crystal & symmetry & system & theory & remark & result \\
\hline
2H-WSe2 & - & P_Se–V_Se pair, 2H polytype, at the measured lattice, charge -1, atom: Se with 3 W at 2.49 to 2.51 Å, 3.5 Å from the defect & HSE06 ΔSCF on r2SCAN geometries & such values missed their lab check, which had only other elements & core-level Se 3d binding-energy shift (relative to the perfect crystal) -0.50 eV \\
orthorhombic Lu2NiSn6 & Cmmm, orthorhombic & relaxed using the r2SCAN functional, a the shortest axis and b the longest & LAK & - & ballistic conductance per area (across the (111) plane) 0.446 ×10¹⁵ S/m² \\
aluminum-doped Hf0.5Zr0.5O2, monoclinic P21/c polymorph, 6.25% cation-site substitution, 1.56% of O sites vacant as compensation & - & in-plane cell vectors of the polar phase's (001) plane scaled by +2% biaxial strain, own orientation of lowest energy, one special quasi-random Hf15Zr15Al2O63 cell & LDA & not checked against measurements & shortest edge of the pseudocubic cell 5.075 Å; middle edge of the pseudocubic cell 5.077 Å; longest edge of the pseudocubic cell 5.282 Å \\
Si–O bond cleavage in Si(OH)3-OSiH3 (a cluster model of SiO2) by F⁻ in aqueous solution & - & no further explicit waters, etchant at 1 mol/L, associative path & PBE0-D3(BJ)/SMD//B3LYP-D4 & this method missed its lab check; with so few waters the separated reactants lie too high, so the etchant seems too reactive & Gibbs energy of the reactant complex relative to the separated reactants (25 °C) -46.2 kJ/mol; Gibbs energy of the first transition state relative to the separated reactants (Si-F forms, 25 °C) -21.6 kJ/mol; Gibbs energy of the intermediate relative to the separated reactants (adduct, 25 °C) -49.2 kJ/mol; Gibbs energy of the second transition state relative to the separated reactants (Si-O breaks, 25 °C) -11.3 kJ/mol; Gibbs energy of the product complex relative to the separated reactants (25 °C) -38.6 kJ/mol \\
reaction Ru(MeCp)2(g) + 5/2 (CH3)3CNH2(g) → Ru(s) + 39/4 C2H4(g) + 5/2 HCN(g) & - & - & rev-vdW-DF2 & this method missed its lab check, putting depositions too far uphill & electronic reaction energy 11.61 eV; reaction free energy with each gas at 1 bar (200 °C) 3.71 eV; reaction free energy with each gas at 1 bar (300 °C) 2.26 eV; reaction free energy with each gas at 1 bar (400 °C) 0.82 eV \\
F-covered Al(100) at a coverage of 0.8 F atoms/nm², starting from the clean surface & - & A = 1.27 nm² per surface cell & r2SCAN+rVV10 & - & number of broken back bonds in the cell 0.0 \\
cubic CoSi2 & Fm-3m, cubic & Pt_Si & r2SCAN & - & relaxation volume (192-site supercell) 5.8 Å³; distance from the defect atom to the nearest Co atom 2.37 Å; Bader charge of the Pt defect atom -0.69 e \\
HfZrO4 & Pc & La on Zr's site, polar orthorhombic phase, Hf and Zr in alternate (001) planes, charge +2, spin 3/2, about C1 symmetry, nucleus: O with 2 Hf at 2.08 to 2.09 Å, 1 O at 2.29 Å and 1 La at 2.43 Å, 4.4 Å from the atom with the most spin & HSE06 & a lower, rearranged state exists; the ground state is unsure; the defect's images may have set the spin's place & net p spin on the atom (in its PAW sphere) 0.318 electrons \\
amorphous indium-zinc oxide (1:1 In:Zn) & - & Zn atom (bonded to 5 O; to 4 O without the defect; 3.07 Å from the defect) at an O vacancy (charge +2; the missing O was bonded to 2 In and 2 Zn; nearest metals Zn at 2.3 Å, In at 2.5 Å, In at 2.7 Å, Zn at 3.1 Å and Zn at 3.2 Å) & LAK on r2SCAN geometries & such values missed their lab check; a learned potential made the glass & quadrupole coupling C_Q of ⁶⁷Zn 13.5 MHz \\
reaction Ir(CH2CHCHCH2)(Cp)* + O* → Ir(CH2CHCCH2)(Cp)* + OH* on Ir(111) & - & - & rev-vdW-DF2 & this method missed its lab check; a lower path, on which other bonds change too, may exist; no saddle was found on the path & energy of the proposed path's top above the separately adsorbed reactants 0.49 eV \\
wurtzite GaN & P63mc & vacancy of Ga next to interstitial H, in its lowest form at each charge & HSE06 & not checked against measurements & transition level above the valence band top at a hydrostatic volume change of -1.5% (-1/-2) 1.775 eV; transition level above the valence band top at a hydrostatic volume change of +1.5% (-1/-2) 1.770 eV; transition level above the valence band top at -2% biaxial strain in the (001) plane (-1/-2) 1.738 eV; transition level above the valence band top at +2% biaxial strain in the (001) plane (-1/-2) 1.663 eV; transition level above the valence band top at -1% strain under uniaxial stress along [100] in the most favourable orientation (-1/-2) 1.730 eV; transition level above the valence band top at +1% strain under uniaxial stress along [100] in the most favourable orientation (-1/-2) 1.733 eV \\
Si3N4 (amorphous, 4.3 NH2 + 4.3 NH per nm²) & - & I atom (in a molecule with no bond to the surface; accepting an H bond from N) of intact adsorbed SiH2I2, θ = 0.86 nm⁻² & r2SCAN+rVV10 & one small patch, and a learned potential made the glass; the surface is metastable, as it has a lower form; partly dissociated, with a bond stretched by over 18% & hydrogen-bond length from H to its acceptor (accepted from N) 2.70 Å; height above the adsorbate-free surface's top heavy atom 1.6 Å \\
4H-SiC & P63mc & vacancy of Si, 4H polytype, charge -3, spin 1/2, on the quasi-cubic site of Si, about Cs symmetry, nucleus: Si with 4 C at 1.83 to 1.91 Å, 1.83 Å from the atom with the most spin, mean of 2 alike & DD-PBE0 on HSE06 geometries & the isotropic part lacks core polarization & isotropic ²⁹Si hyperfine coupling a 28.4 MHz; axial ²⁹Si hyperfine coupling b (A∥ = a + 2b) 0.59 MHz \\
one Fe atom on a substrate-free 1T-ZrS2 single layer with an isolated S vacancy in the upper atomic plane of S & - & - & HSE06+rVV10 on r2SCAN+rVV10 geometries & the same calculation in r2SCAN+rVV10 missed its lab check & binding energy (at its deepest site, against the free atom, positive if bound) 3.11 eV; energy relative to the free atom (at the transition state for passing through) -1.21 eV; energy relative to an adatom on the pristine sheet (at its deepest site) -0.06 eV; energy relative to an adatom on the pristine sheet (at the transition state for passing through) 1.84 eV \\
bare amorphous HfO2 & - & top Hf atom (originally bonded to 5 O) carrying 3 tfac (the surface has 3 H on its O atoms; tfac = trifluoroacetylacetonate), 1.19 nm² cell & r2SCAN+rVV10 & a state may be metastable; crowded by its periodic images; one patch of a glass that a learned potential made & Bader charge of the Hf atom 2.75 e; total Bader charge of the ligands -2.23 e; outward displacement of the Hf atom 2.36 Å; length of the Hf atom's shortest bond to the surface 1.97 Å; number of the Hf atom's remaining bonds to the surface 2 \\
Al/Ta co-doped tetragonal Hf0.5Zr0.5O2 (P42/nmc) with 6.25% Al and 6.25% Ta on the cation sites & - & in-plane cell vectors of the polar phase's (001) plane scaled by +2% biaxial strain, own orientation of lowest energy, one special quasi-random Hf14Zr14Al2Ta2O64 cell & r2SCAN+rVV10 & this method missed its lab check; the tetragonal cell is distorted, and is tetragonal only on average & mean static permittivity (at fixed strain) 27.7; static permittivity normal to the film (at fixed strain, with its fourfold axis in the film's plane) 32.4; lowest principal static permittivity (at fixed strain) 17.5; middle principal static permittivity (at fixed strain) 28.2; highest principal static permittivity (at fixed strain) 37.5 \\